Crystal; System; Theory; Remark; Thermodynamically stable charge state across the entire band gap of Si [e]
regular Si-Si bond with added 2 F near the interface of Si4O5N2 on Si(001); 1.0 Å into the Si from interface 1; HISS; "one site in one model; shallow levels aren't counted"; 0.00
a regular Si-Si bond with added 2 H near the interface of SiO2 on Si(001); 0.2 Å into the amorphous SiO2 from interface 2; HSE06 hybrid DFT; "one site in one model; shallow levels aren't counted"; 0.00